DFT results

compound  space group  functional  result
LiRuF5  #15  DFT (r2SCAN)  Ru 4d PDOS per atom integrated over occupied states 5.6; VBM-referenced center of mass of the occupied Ru 4d partial DOS -3.81 eV; F 2p PDOS per atom integrated over occupied states 5.6; VBM-referenced center of mass of the occupied F 2p partial DOS -4.61 eV
La3Cu4Zn2  C2/m  DFT (r2SCAN)  La 5d PDOS per atom integrated over occupied states 2.5; lanthanum 5d band centre (filled states only, Fermi level at zero) -2.13 eV; La 4f PDOS per atom integrated over occupied states 0.2; lanthanum 4f band centre (filled states only, Fermi level at zero) -1.58 eV; Cu 3d PDOS per atom integrated over occupied states 9.7; copper 3d band centre (filled states only, Fermi level at zero) -3.19 eV